Calculated properties

When CaMgZn₂Al (space group I4̄m2) is calculated with r²SCAN+D3(BJ), the mean density of states in a window of roughly ±0.2 eV centred on EF is 0.460 states/eV per atom. When InSe (space group Pnnm) is calculated with HSEsol, the theoretical bandgap is 0.8 eV. In the lab, InSe (phase not stated) shows a band gap of 1.26 eV. When defect chalcopyrite MnGa₂S₄ ((001) biaxial strain, ε = -1.5%) is calculated with MGGAC, the largest atomic spin magnetic moment is 4.450 Bohr magnetons. When Ba₃Tl₂O₅Se (space group P4/mmm) is calculated with DFT (PBEsol) (remark: without LO-TO splitting), the highest-frequency Γ mode without LO–TO splitting is 571 cm^-1. We ran DFT (PBEsol) on BaAu₂Al₃ (space group P6/mmm) and found that its mean density of states in a window of roughly ±0.2 eV centred on EF is 0.383 states/eV per atom, its GH is 41.44 GPa, its Hill-averaged Young's modulus is 106.7 GPa, its elastic constant C11 is 123.0 GPa, its elastic constant C12 is 47.64 GPa and its elastic constant C13 is 64.50 GPa. We ran PET-OMat-S (machine-learned potential) on TiNiAg (space group I4mm) and found that its elastic constant C44 is 68.59 GPa and its Poisson's ratio from the Hill-averaged bulk and shear moduli is 0.322. When Y2B (space group R-3m) (on the lattice of Y2C) is calculated with mBEEF, the theoretical bandgap is 0.0 eV. When CoIn₄ (space group Pm3̄m) is calculated with SOGGA, the enthalpy of formation is 0.1 eV atom⁻¹. We ran optB88-vdW on TiAg₃ (space group P6₃/mmc) ((0001) in-plane biaxial strain of +2%, no out-of-plane cell relaxation) and found that its total magnetic moment per atom is 0.3 Bohr magnetons per atom. We ran hybrid DFT (HSE06) on Mg₂Pb₄S₃Se₃ (space group Cm) and found that its average volume per atom is 25 A^3/atom. When InSb₃STeSe₄ (space group Cm) is calculated with rVV10, the average volume per atom is 29 A^3/atom. When SrCaAg2Cu2Si4 (space group C222) is calculated with PET-OMAD-S (machine-learned potential), the bulk modulus B is 85 GPa.